When a t-HfO2 (112) slab in vacuum (P42/nmc, 8 cation layers) (indexing cell 3.6 × 3.6 × 5.2 Å, biaxial strain: -1.5%, adsorbates: none) is calculated with r2SCAN+rVV10 (remark: not checked against measurements; it may have no barrier to the lower form; only metastable), the CN_eff (cation layer 1 from the surface, two-face average) is 5.3, the CN_eff (cation layer 2 from the surface, two-face average) is 6.2, the CN_eff (cation layer 3 from the surface, two-face average) is 7.1 and the CN_eff (cation layer 4 from the surface, two-face average) is 6.3.

When the SnS-type SnSe monolayer (at -2% strain along the zigzag axis with the other axis held, in a form with no polar shift, on the polar form's lattice) is calculated with HSE06 on r2SCAN+rVV10 geometries (remark: not checked against measurements), the total energy minus that of the polar form is 64.75 meV per 4-atom cell.

When gaseous MgH(OH) (name: hydrido(hydroxo)magnesium) is calculated with ωB97X-D3(BJ), the Mg(center)–H(ligand) distance is 1.690 angstrom, the magnesium–oxygen distance is 1.766 angstrom and the ∠H–Mg–O is 180 degrees.

We ran PBE0-D3(BJ) on r2SCAN+rVV10 geometries on the reaction P-O + H2 → P-H + H-O of one molecule with one P-O bond in Si32P4O74 model of phosphosilicate glass with one phosphorus atom per eight silicon atoms (for the bond with the lowest-lying transition state identified) (remark: barely checked against measurements; the glass is a bond-switching model; probably about 0.2 eV too low, to judge by coupled cluster on molecules; a higher saddle may lie on the way; the H passes by way of another atom) and found that its activation energy E_a from the lowest-energy pre-reaction state at the bond is 2.06 eV.

We ran rev-vdW-DF2 on the reaction Co(iPr-amd)2* → Co(CH3CH(CH3)NC(CH2)NCH(CH3)CH3)(iPr-amd)* + H* on Si-terminated CoSi2(111) (iPr-amd: N,N'-diisopropylacetamidinate) and found that its C-H bond length in the transition state (breaking bond) is 1.60 angstrom, its TS imaginary mode frequency with a frozen slab (absolute value) is 855 cm-1, its q_Bader(ads) at the TS is -1.14 e and its zero-point energy correction to the forward activation energy is -0.21 eV.

When Ge–H bond scission by HF(aq) in the Ge(GeH3)2(SiH3)–H cluster model of SiGe (reactants plus 3 explicit H2O, etchant conc. 1 M, direct non-adduct route) is calculated with ωB97M-V/SMD//B3LYP-D4 (remark: this method missed its lab check; ωB97M-V's barriers for Ge and SiGe are far above those from measured etch rates), the electronic part (gas phase) of the Gibbs activation barrier at 25 °C is 186.6 kJ/mol, the continuum solvation correction ΔΔG_solv to the free-energy barrier at 25 °C is -79.2 kJ/mol, the zero-point component ΔE_ZPE of the Gibbs activation energy at 25 °C is -7.2 kJ/mol, the thermal enthalpy contribution to ΔG‡ at 25 °C is 3.9 kJ/mol and the −TΔS contribution to ΔG‡ at 25 °C is 43.4 kJ/mol.

We ran ωB97M-V/SMD//B3LYP-D4 with 12 explicit outer waters and a learned potential's vibrations on the aqueous conversion of [Cu(C3H3NS)(H2O)5]²⁺ (octahedral, doublet, ligand bound by 1 ring N) to [Cu(C3H3NS)(H2O)4]²⁺ (square pyramidal, doublet, ligand bound by 1 ring N) (balanced by liquid water; ligand, in any protonation state: thiazole) (remark: not checked against measurements; unsure by about 10 kJ/mol) and found that its Gibbs energy change under standard-state conditions at 25 °C is 1.0 kJ/mol.

We ran HSE06 (partly with r2SCAN force constants) + Boltzmann transport (3- and 4-phonon and isotope scattering) on zinc-blende AlP [F-43m, cubic] (calculated under the RTA at a temperature of 300 K) and found that its phonon mean free path at 10% cumulative thermal conductivity is 45 nm, its phonon mean free path at 50% cumulative thermal conductivity is 210 nm and its phonon mean free path at 90% cumulative thermal conductivity is 2300 nm.